Crystal & Space group & System & Method & Remark & Result \\
\hline
amorphous In-Zn oxide (In:Zn = 2:1) & - & O atom (of a hydroxyl; neighbours Zn at 2.00 Å (which has 4 O), In at 2.32 Å (6 O), In at 2.46 Å (6 O); H at 0.969 Å; 0.97 Å from the defect) at an O vacancy holding two H (charge +2; as one H on metal and a hydroxyl; the missing O was bonded to 1 In and 2 Zn; nearest metals Zn at 1.7 Å, In at 2.1 Å, Zn at 2.5 Å, In at 3.4 Å and In at 3.5 Å) & LAK ΔSCF on r²SCAN geometries & a learned potential made the glass; without the cell's charged background, about 0.2 eV higher per unit of positive charge & O 1s binding energy relative to the average for oxygen in the defect-free film 2.24 eV \\
amorphous In-Zn oxide (In:Zn = 1:5) & - & O atom (of a hydroxyl; neighbours Zn at 1.93 Å (which has 4 O), Zn at 1.93 Å (4 O); H at 1.022 Å; 1.02 Å from the defect) at interstitial H (charge -1; as a hydroxyl; nearest metals Zn at 2.4 Å, Zn at 2.6 Å, Zn at 2.7 Å, Zn at 2.9 Å and Zn at 3.0 Å) & LAK ΔSCF on r²SCAN geometries & a learned potential made the glass; it may ionize in a larger cell; metals trap two of the electrons, and in HSE06 such forms are almost never as stable as charge +1; without the cell's charged background, about 0.2 eV higher per unit of positive charge & O 1s binding energy relative to the average for oxygen in the defect-free film 0.45 eV \\
α-Al2O3 & R-3c, No. 167 & pair made of oxygen-site carbon and aluminum-site hafnium, charge 0, C1 symmetry, atom: the defect's C, with 3 Al and 1 Hf as neighbours & r²SCAN & - & on-site force constant along the stiffest axis (all other atoms fixed) 34.2 eV/Å²; middle eigenvalue of the on-site force-constant matrix with all other atoms held fixed 26.4 eV/Å²; on-site IFC (softest axis, other atoms fixed) 14.8 eV/Å² \\
methanol adsorbed on clean GaP(110) & - & not dissociated, surface concentration 0.80E14 cm-2 & r²SCAN+rVV10 & - & shortest O(adsorbate)-Ga(surface) bond length 2.07 Å; maximum change in O–H bond length upon adsorption 0.023 Å; maximum change in C–O bond length upon adsorption 0.022 Å; maximum change in C–H bond length upon adsorption -0.006 Å \\
C on Ga's site with added H near the interface of Si3N4 on the polar faces of GaN & - & at a depth of 5.7 Å in GaN, measured from interface 1 between its Ga face (0001) and Si3N4 & r²SCAN & one site in one model; not checked against measurements & energy gained by moving H from an interstitial site 4.9 Å into GaN to the bound site, EF at the conduction-band edge of GaN 2.48 eV \\
hexagonal La2O3 & P-3m1, No. 164 & pair made of lanthanum-site silicon and lanthanum-site yttrium, charge 0, spin 1/2, about Cs symmetry, nucleus: Y with 7 O at 2.19 to 2.96 Å and 1 Si at 3.19 Å, part of the defect and with the most spin & PBEsol on HSE06 geometries & this charge is never the stable one; the isotropic part lacks core polarization & isotropic hyperfine constant a of yttrium-89 -18.1 MHz; Y-89 axial HFCC b (A∥ = a_iso + 2b) -1.05 MHz \\
Cl on O's site in a stack of amorphous HfO2 between Ru(0001) electrodes & - & within the amorphous HfO2 layer, d = 8.6 Å from the electrode's outermost plane, interface 1, 3 Hf neighbours, 10.5×10¹³ cm^-2 & HSE & one site in one model; the charge is unsure; run without spin & charge state adopted at the electrode's Fermi energy 1 e \\
hydroxylated wurtzite ZnO(0001), with 5.6 bridging OH per nm² & - & surface Zn atom (bonded to 3 O, and to O of the adsorbate; 1.3 Å below the adsorbate-free surface's top heavy atom) beside intact adsorbed CO, coverage 0.92 per nm² & r²SCAN ΔSCF on r²SCAN+rVV10 geometries & the slab has an unscreened polarization field; the slab's own field lowers the top's lines by roughly 0.2 eV against the substrate's; a bond of the surface opens & EB(Zn 2p3/2) − EB(substrate Zn 2p3/2) 0.40 eV; initial-state part of BE(Zn 2p3/2) − BE(substrate Zn 2p3/2) 0.21 eV \\
monoclinic Ga2O3 & - & pair made of gallium-site iron and gallium-site zirconium, net charge +1, electron spin 5/2, host Ga sites with 6 bonds to O averaging 2.00 Å and 6 averaging 2.00 Å, symmetry close to C1 & HSE & - & summed spin population Σρ(Fe) 4.30 electrons; summed spin population Σρ(Ga) 0.03 electrons; summed spin population Σρ(O) 0.66 electrons; summed spin population Σρ(Zr) 0.00 electrons \\
single oxygen vacancy near the interface between (100)-oriented orthorhombic Hf0.5Zr0.5O2 and the amorphous Al2O3 beneath it & - & at a depth of 1.9 Å in amorphous Al2O3 from interface 2, 3-fold coordinated by Al & HSE & one site in one model & total spin magnetic moment (q = +2) 0.00 μB; shortest Al···Al separation across the vacancy, charge state +2 4.25 Å \\
h-BN & P63/mmc & Be on B's site next to Si on B's site, at the measured lattice, charge -1, spin 1/2, about C1 symmetry, nucleus: N with 2 B at 1.42 to 1.43 Å and 1 Si at 1.70 Å, 1.7 Å from the atom with the most spin & HSE & this charge is never the stable one & atomic p spin population ρp (PAW sphere) 0.030 electrons \\
amorphous Ga-Zn mixed oxide with a molar Ga-to-Zn ratio of 1:5 & - & Zn atom (neighbours O at 1.97, 1.99 and 2.03 Å; H at 1.56 Å; nearest metal Zn at 2.90 Å; 1.56 Å from the defect) at interstitial H (charge -1; as H on metal; nearest metals Zn at 1.6 Å, Ga at 2.6 Å, Zn at 2.7 Å, Zn at 3.0 Å and Ga at 3.0 Å) & HSE06 on r²SCAN geometries & such values missed their lab check; a learned potential made the glass; usually not the lowest form at this charge; includes a lasting rearrangement of the glass & ⁶⁷Zn quadrupolar coupling constant C_Q 28.4 MHz; asymmetry parameter of the nuclear quadrupole interaction 0.89 \\
one Co adatom at the triangular-microfaceted B step of the Ag(111) surface & - & - & transition-state theory on RPBE with r²SCAN+rVV10's prefactor & the same calculation in r2SCAN+rVV10 missed its lab check on barriers; only a scale, as the barrier is under 3 kT & Γ_hop per path on the terrace at 25 °C 2.3e+11 s⁻¹; Γ_hop per path on the terrace at 100 °C 3.6e+11 s⁻¹; Γ_hop per path on the terrace at 250 °C 6e+11 s⁻¹; Γ_hop per path on the terrace at 400 °C 8e+11 s⁻¹ \\
aluminum nitride AlN & - & aluminum-site gold, net magnetization 1 μB (q = -1), 0 μB (q = -2) & r²SCAN & such energies were too low in their lab check & classical (Franck-Condon) emission energy for radiative electron capture at charge -1 1.91 eV; vertical excitation energy from the defect level to the CBM, initial charge state -2 3.20 eV; Eem for hole capture at q = -2 (vertical, if radiative) 1.70 eV; vertical hole photoionization energy of the defect in charge state -1 3.00 eV \\
adsorbate-free TaC(100) & - & etch step HF(g) → F (on 1 Ta) + H (on 1 C) (HF breaking its H-F bond), simulation cell with a 1.29 nm² cross-section parallel to the surface & r²SCAN+rVV10 & - & F-H separation at the saddle point (bond broken in the reaction) 1.12 Å; minimum possible magnitude of the TS imaginary frequency 725 cm⁻¹ \\
O vacancy with added NH near the interface of amorphous Al2O3 on amorphous InGaZnO4 & - & 0.2 Å from interface 1 on the amorphous InGaZnO4 side & r²SCAN & one site in one model; a lower structure may be missing; the passivant doesn't stay bonded at the defect; includes a wider rearrangement of the stack; an unsure charge correction; not checked against measurements & NH binding energy Eb (free-radical reference, EF at the a-InGaZnO4 VBM, positive = bound) 5.65 eV \\